Simulation summary

Compound & System & Theory & Remark & Passivation reaction energy (negative if exothermic) exchanging atoms with α-rhombohedral B and Si (Fermi level at mid-gap of 4H-SiC) [eV] \\
\hline
Si dangling bond (backed by three C) with B in place of the Si near the interface of nitrided SiO2 on the polar faces of 4H-SiC & 0.7 Å into 4H-SiC from interface 1, Si face (0001) of 4H-SiC against nitrided SiO$_2$ & HSE06 & one site in one model; not checked against measurements & -0.41 \\